Ga2AlN2P (space group Imm2), (100) surface, 8.5 Å film by hybrid DFT (HSE06) -> surface energy γ 1.00 J m⁻²
Si2Te, neutral Si vacancy (next to 2 Si and 2 Te) in a sheet, 24-atom cell, Si-rich by DFT-PBEsol -> ΔE_f 0.80 eV
Mo₄W₂Ta (space group No. 8), (010) surface plane, 4.7 Å film by PET-OMAD-S (machine-learned potential) -> surface energy γ 3.73 J m⁻²
Mo₃Ti₄ (space group No. 12), (100) surface plane, 9.5 Å film by DFT (r2SCAN) -> WF 3.64 eV
ordered MgSe₀.₂₅Te₀.₇₅ (space group No. 160), (112̄0) surface plane, 4.5 Å film by PBEsol+D3(BJ) -> E_vac − E_VBM 6.03 eV
PdMn₂Hf₃ (space group No. 123) by DFT (r2SCAN) -> mean density of states in a window of roughly ±0.2 eV centred on E_F 0.378 states/eV per atom
Ir2Ni (space group Pnma) by DFT (r2SCAN) -> cell volume per atom 13.1 Å^3/atom
AlCuCo (space group No. 11) by DFT-PBEsol -> mean density of states in a window of roughly ±0.2 eV centred on E_F 0.831 states/eV per atom, spin polarisation near the Fermi level -57.24 %, VRH shear modulus G 44.51 GPa, isotropic Young's modulus in the Voigt–Reuss–Hill (VRH) scheme 122.0 GPa, max. atomic spin moment m_s 1.318 Bohr magnetons, Poisson's ratio (Voigt–Reuss–Hill average) 0.370